DFT results

Q: What does LDA give for 3-layer WSe$_2$ with AbA BcB CaC stacking (site order: bottom to top, uppercase = anion) (remark: not checked against measurements)?
A: The unit-cell parameter frozen at the single-layer value is 3.252 angstrom, the ΔV (top vacuum − bottom vacuum) is -132.6 mV and the vertical electric polarisation P_2D (upwards taken as positive) is -1.174 pC/m.

Q: What does optB86b-vdW give for a 4-layer stack of WS2 in AbA CaC AbA BaB stacking (sites lettered from the bottom, anions in capitals) (remark: not checked against measurements)?
A: The unit-cell parameter frozen at the single-layer value is 3.168 angstrom, the interlayer adhesion energy per interface is 25.16 meV Å⁻², the ΔV (top vacuum − bottom vacuum) is -0.4 mV and the vertical electric polarisation P_2D (upwards taken as positive) is -0.004 pC/m.

Q: What does LDA give for a 5-layer stack of BN in Ab Ca Ac Ca Ac stacking (site order: bottom to top, uppercase = anion) (remark: not checked against measurements)?
A: The unit-cell parameter frozen at the single-layer value is 2.489 angstrom, the ΔV (top vacuum − bottom vacuum) is -151.0 mV and the vertical electric polarisation P_2D (upwards taken as positive) is -1.337 pC/m.

Task: estimate the LDA result for a 0°-aligned MoS$_2$ bilayer undergoing interlayer slip from AbA-BcB to AbA-CaC stacking (out-of-plane pressure of 4 GPa, stacking labeled bottom to top, anions in uppercase) (remark: not checked against measurements).
Answer: unit-cell parameter frozen at the single-layer value 3.120 angstrom, shift in the vacuum electrostatic potential step, Δ(V$_{above}$ − V$_{below}$) 274.1 mV, switchable 2D polarization (half the absolute change in out-of-plane dipole moment per unit area) 1.213 pC/m, potential energy barrier for sliding one layer over the other 46.56 meV per unit cell, barrier height per unit area along the sliding path 5.522 meV Å⁻² and ideal interlayer shear strength 1544 MPa

Q: What does LDA give for an α-In2Se3-type monolayer of In2Se3 (at -1% biaxial strain, relaxed from a polar start, fourfold metal below and sixfold above) (remark: not checked against measurements; another form is lower than the polar one)?
A: The cell parameter a is 3.944 angstrom, the thickness measured from the bottom atomic plane to the top atomic plane is 6.75 angstrom, the height of the middle anion above the metals' mean is 0.419 Å, the vertical electric polarisation P_2D (upwards taken as positive) is -11.27 pC/m, the change in electrostatic potential from the vacuum below to the vacuum above is -1.273 V and the mean in-plane 2D stress (positive if tensile) is -1.05 N/m.

Task: estimate the rev-vdW-DF2 result for multilayer MoSe$_2$ with 8 layers in the AbA-BcB-CaC-AbA-BcB-CaC-AbA-BcB configuration (site order: bottom to top, uppercase = anion) (remark: not checked against measurements).
Answer: unit-cell parameter frozen at the single-layer value 3.294 angstrom, interlayer adhesion energy per interface 22.61 meV Å⁻², ΔV (top vacuum − bottom vacuum) -385.4 mV and vertical electric polarisation P_2D (upwards taken as positive) -3.412 pC/m

Task: estimate the LDA result for a 4-layer stack of InSe in AbbA BaaB AccA CaaC stacking (site order: bottom to top, uppercase = anion) (remark: not checked against measurements).
Answer: unit-cell parameter frozen at the single-layer value 3.951 angstrom, ΔV (top vacuum − bottom vacuum) -10.9 mV and vertical electric polarisation P_2D (upwards taken as positive) -0.097 pC/m